Calculations on Li at a substitutional site in silicon (Si) (defect charge -1, spin moment 2 μB, concentration 1·10²⁰ cm⁻³, neglecting scattering by free electrons and holes) with r²SCAN + T-matrix and Boltzmann transport (remark: this method missed its lab check on dopants that give free carriers; leaves out scattering by the defect's spin or reorientation; rough, as its electronic state depends on the k-points; rough, as an atom is too loosely held to be harmonic) yield a lattice thermal conductivity at 300 K (with only the defect's mass change) of 139 W/(m K) and a lattice thermal conductivity at 300 K (with only the defect's force-constant change) of 40.1 W/(m K).
With PBEsol (partly with r²SCAN force constants) + T-matrix and Boltzmann transport, we obtain for La on Al's site in alpha-Al2O3 (space group R-3c) (neutral, La relaxed off the site, 1e20 defects/cm³) (remark: the same calculation in r2SCAN missed its lab check; may not be converged in the phonon mesh) a lattice thermal conductivity at 300 K (perpendicular to c) of 24.5 W/(m K) and a lattice thermal conductivity at 300 K (along c) of 24.9 W/(m K).
With r²SCAN + T-matrix and Boltzmann transport, we obtain for Au replacing C in 3C-silicon carbide (charge state +3, free-carrier scattering neglected) (remark: this method missed its lab check on dopants that give free carriers; the defect's scattering is probably a little low; rough, as it's largely extrapolated to long waves) a lattice thermal conductivity at 300 K (1e21 defects/cm³) of 38.2 W/(m K).
With r²SCAN + T-matrix and Boltzmann transport, we obtain for B replacing Ga in gallium nitride (GaN) (uncharged defects at 1E20/cm3, mean over crystal directions) (remark: this method missed its lab check) a lattice thermal conductivity at 300 K (free paths limited by boundaries to 20 nm) of 17.2 W/(m K), a lattice thermal conductivity at 300 K (free paths limited by boundaries to 100 nm) of 40.7 W/(m K) and a lattice thermal conductivity at 300 K (free paths limited by boundaries to 1000 nm) of 86.4 W/(m K).
With HSE06 (partly with r²SCAN force constants) + T-matrix and Boltzmann transport, we obtain for Na replacing Al in aluminum nitride (AlN) (charge state -2, free-carrier scattering neglected, directionally averaged) (remark: the same calculation in r2SCAN missed its lab check on dopants that give free carriers; the defect's scattering is probably a little low) a lattice thermal conductivity at 300 K (1e17 defects/cm³) of 340 W/(m K), a lattice thermal conductivity at 300 K (1e18 defects/cm³) of 334 W/(m K), a lattice thermal conductivity at 300 K (1e19 defects/cm³) of 295 W/(m K), a lattice thermal conductivity at 300 K (1e20 defects/cm³) of 175 W/(m K) and a lattice thermal conductivity at 300 K (1e21 defects/cm³) of 66.1 W/(m K).
Calculations on O on N's site in BN (space group F-43m) (charge +1, no free-carrier scattering, 1e20 defects/cm³) with r²SCAN + T-matrix and Boltzmann transport (remark: this method missed its lab check on dopants that give free carriers; the defect's scattering is probably a little low) yield a lattice thermal conductivity at 300 K (with only the defect's force-constant change) of 649 W/(m K).
Calculations on Cl at a substitutional site in diamond (carbon) (q = +2, 1 unpaired spin, without phonon-carrier scattering) with r²SCAN + T-matrix and Boltzmann transport (remark: this method missed its lab check on dopants that give free carriers; leaves out scattering by the defect's spin or reorientation; rough, as it's largely extrapolated to long waves) yield a lattice thermal conductivity at 300 K (1e21 defects/cm³) of 178 W/(m K).
Calculations on P replacing Ga in indium gallium zinc oxide (ZnInGaO₄) (space group R3m, no. 160) (ordered host, defect charge +2, defect density 1E20/cm³, carrier scattering of phonons omitted, direction-averaged) with PBEsol (partly with r²SCAN force constants) + T-matrix and Boltzmann transport (remark: the same calculation in r2SCAN missed its lab check on dopants that give free carriers; the defect's scattering is probably a little low; the real, disordered material conducts heat much less well) yield a lattice thermal conductivity at 300 K (free paths limited by boundaries to 20 nm) of 4.76 W/(m K), a lattice thermal conductivity at 300 K (free paths limited by boundaries to 100 nm) of 8.29 W/(m K) and a lattice thermal conductivity at 300 K (free paths limited by boundaries to 1000 nm) of 14.1 W/(m K).